Formula  System  Method  Remark  Vertical trap level above EV of Si0.5Ge0.5, charge state 0 → -1 [eV]  Franck-Condon shift in the final state of the 0 → -1 charge transition [eV]  Vertical trap level above EV of Si0.5Ge0.5, charge state -1 → 0 [eV]  Franck-Condon shift in the final state of the -1 → 0 charge transition [eV]  ΔQ (0/-1) [amu^½ Å]
Si vacancy near the interface of coherently strained Si0.5Ge0.5 on a Si(001) substrate  2.1 Å into the Si0.5Ge0.5 from interface 1, at a site bonded to 1 Ge + 3 Si  hybrid DFT (HSE06)  one site in one model; this method missed its lab check  0.51  0.16  0.20  0.15  2.9